crystal  case  functional  remark  result
amorphous SiO2 with 4.1 OH per nm²  reaction O-H* + Ru(EtCp)(dmpd) → O-Ru(EtCp)* + Hdmpd (Ru(EtCp)(dmpd) = (2,4-dimethylpentadienyl)(ethylcyclopentadienyl)ruthenium), 1.45 nm² cell, gas at 10 Pa  transition-state theory on optB88-vdW//r2SCAN+rVV10  not checked against measurements; one patch of a glass that a learned potential made; the slab has a lower form  activation energy from the local Arrhenius slope for gaseous product desorption at 250 °C 1.76 eV; log10 k_des (k_des in s⁻¹) for the gaseous product at 250 °C 2.7
amorphous Si3N4 with surface densities of 4.3 NH2 and 4.3 NH per nm²  reaction N-H* + Ru(EtCp)2 → N-Ru(EtCp)* + EtCpH (Ru(EtCp)2 = bis(ethylcyclopentadienyl)ruthenium) at a full inhibitor layer of acetic acid (bound by AcOH + NH2* → C2H3O2* + NH3; 4.3 per nm²), 1.16 nm² cell, gas at 10 Pa  transition-state theory on r2SCAN+rVV10  not checked against measurements; its edge-sharing tetrahedra may be unusually reactive; one patch of a glass that a learned potential made; the slab has a lower form; with estimated vibrations  activation energy from the local Arrhenius slope for gaseous product desorption at 250 °C 0.66 eV; log10 of the pre-exponential factor for product desorption in s⁻¹ at 250 °C 18.4; log10 k_des (k_des in s⁻¹) for the gaseous product at 250 °C 12.0
amorphous HfO2 with 6.7 OH per nm²  reaction [C2H3O2]* + Ru(tmm)(CO)3 → [C2H3O2]Ru(tmm)(CO)2* + CO (Ru(tmm)(CO)3 = tricarbonyl(trimethylenemethane)ruthenium) at a full inhibitor layer of acetic acid (bound by AcOH + OH* → C2H3O2* + H2O; 6.7 per nm²), 1.19 nm² cell, gas at 10 Pa  transition-state theory on ωB97M-V//r2SCAN+rVV10  not checked against measurements; one patch of a glass that a learned potential made; with estimated vibrations  activation energy from the local Arrhenius slope for gaseous product desorption at 250 °C 0.23 eV; log10 k_des (k_des in s⁻¹) for the gaseous product at 250 °C 11.6